[r2SCAN] rhombohedral Sc₄RuCu₂Zn (space group R-3m): average DOS within approximately ±0.2 eV of the Fermi level = 0.633 states/eV per atom
[LDA] orthorhombic CuSnZn₂O₄ (space group Imm2): V/N = 14.1 A^3/atom
[PBEsol] rhombohedral KMg₂BO₃F₂ (space group R32): wavenumber of the lowest-lying optical phonon at the Brillouin zone centre (negative if imaginary) = -39.73 cm^-1, average ε_∞ = 2.023, long-wavelength refractive index n_∞ averaged over polarisation directions = 1.422, refractive index difference n_e − n_o = -0.079
[r2SCAN+rVV10] Hf2NbSe3Te3 (space group P3m1): average DOS within approximately ±0.2 eV of the Fermi level = 0.417 states/eV per atom
[HSE06] tetragonal Tl₂ZnF₄ (space group I4/mmm), (001) plane strained biaxially by -2%: out-of-plane strain normal to (001) = 2.850 %
[PBEsol] tetragonal Y₂Ni₃TlGe₄ (space group P-4m2): formation energy from the elements = -0.55 eV/atom
[r2SCAN] Pd2CuSn (space group Pmmm): V/N = 15.5 A^3/atom
[SevenNet-0 (machine-learned potential)] NbW2Mo8 (space group C2/m), -0.8% biaxial strain in the (010) plane: E(ε) − E(0) = 1.389 meV atom⁻¹, mean in-plane stress (negative in compression) = -1.722 GPa
[r2SCAN] orthorhombic Fe₅Pb (space group Cmmm): formation energy from the elements = 0.27 eV/atom
[SevenNet-l3i5 (machine-learned potential)] La3Cu4Si4 (space group I-43m): formation energy from the elements = -0.49 eV/atom
[LDA] tetragonal Ca₂CdPt₄Ge₃ (space group P-4m2): average DOS within approximately ±0.2 eV of the Fermi level = 0.553 states/eV per atom
[BEEF-vdW] rhombohedral Ga₂SeTe₂ (space group R3m): average DOS within approximately ±0.2 eV of the Fermi level = 0.389 states/eV per atom
[PET-OMat-S (machine-learned potential)] rhombohedral Pt₂AuSn₄ (space group R-3m) (remark: without LO-TO splitting): highest optical phonon frequency at Γ = 157 cm^-1
[r2SCAN] tetragonal TiFeN (space group P4/nmm), 90° magnetic spiral (remark: doubtful): relative energy ΔE (FM start = 0) = 297.5 meV per Fe atom
[HLE17] tetragonal TaTiCo₂ (space group P4/mmm), -4.5% [001] uniaxial strain, lateral dimensions fixed: average DOS within approximately ±0.2 eV of the Fermi level = 1.274 states/eV per atom, Fermi velocity averaged over the Fermi surface = 3.303 10⁵ m/s
[HSE06] orthorhombic Mn₄P₂O₉ (space group Pnma): maximum local spin moment = 4.590 μB